Computed values

- PbSnSSe (space group P21/m, monoclinic): HSE06 unit-cell parameter a 7.431 Å, b lattice parameter 4.249 Å, lattice constant c 7.512 Å, mass density 6.540 g/cm³, average nearest-neighbor distance 2.761 Å, conventional unit cell angle β 110.7 degrees
- Sb2SeTe2, neutral antimony vacancy (next to 2 Se and 4 Te) in a sheet, supercell size: 20 atoms, reference: pure elements: LAK (remark: doubtful: it includes the strain energy of another functional's geometry) ΔEf 1.35 eV
- (11-20)-oriented Hf2CSn surface (space group R3m, rhombohedral), d_slab = 8.2 Å: r2SCAN density of electronic states g(E) within roughly 0.2 eV on either side of the Fermi level 0.443 states/eV per atom
- ordered Cd0.5Hg0.5S (space group Pmc21, orthorhombic), arsenic atom occupying a sulfur lattice site (site 2 of 2), 1 out of 16: r2SCAN unit-cell parameter a 4.160 Å, b lattice parameter 7.252 Å, lattice constant c 6.858 Å, mean distance between the dopant and its 4 nearest neighbours 2.566 Å, relative change in volume per atom 0.562 %
- Hf2WTiC4 (space group R3m): PBEsol ΔEf -0.73 eV atom⁻¹
- FePt2 (space group P63/mmc), (11-20) surface, 8.6 Å film: MEAM (force field) surface energy per unit area 2.18 J/m2
- (101)-oriented Mg4NiCu surface (space group P4/mcc, tetragonal), d_slab = 8.0 Å: PBEsol surface energy per unit area 1.10 J/m2
- HgSe (space group Pnma), sheet, 1 layer: r2SCAN+D3(BJ) (remark: doubtful: it relaxed to a cell whose proportions differ from the given one's by over 8%) computed bandgap energy 1.34 eV [measured: bulk HgSe (F-43m): band gap 0.0 eV (zero-gap material)]
- Rb2YScS4, thin (11-20)-oriented layer, ca. 8 Å thick, outermost rubidium exchanged for sodium: LDA computed lowest direct bandgap 2.231 eV
- (0001)-oriented MgFe6Ge4 surface (space group R-3m, rhombohedral), d_slab = 13.0 Å: r2SCAN magnetization M 1.39 Bohr magnetons per atom
- Nb4Pd5 (space group I4/mmm, tetragonal), neutral palladium vacancy (next to 4 Nb and 8 Pd), 27 atoms/cell: r2SCAN density of electronic states g(E) within roughly 0.4 eV on either side of the Fermi level 0.797 states/eV per atom
- Ca2LaNbO6 (space group Pc, monoclinic), phosphorus atom occupying an oxygen lattice site (site 6 of 6), 1 out of 24: HSE06 unit-cell parameter a 5.653 Å, b lattice parameter 6.021 Å, lattice constant c 9.978 Å, mean dopant–nearest-neighbour distance 2.462 Å, relative change in volume per atom 3.354 %
- HfZr2S2TeSe3 (space group Cm): r2SCAN+D3(BJ) ΔEf -1.58 eV atom⁻¹
- Cs2NaFeCl6 (space group I4/mmm), S substituting for Cl, 1 in 18: r2SCAN+rVV10 ΔE_sub 2.66 eV
- MnSb2 (space group Pa-3): PBEsol unit-cell parameter a 6.469 Å, mass density 7.323 g/cm³, average nearest-neighbor distance 2.676 Å, separation of the closest pair of atoms 2.676 Å
- Sr2ZnO2I2, nitrogen atom occupying an oxygen lattice site in a sheet, 1 out of 8: r2SCAN (remark: doubtful: the moment doesn't fit the electron count, so bands are partly filled on this k-mesh) total magnetic moment per cell 0.778 μB, largest atomic spin magnetic moment 0.542 μB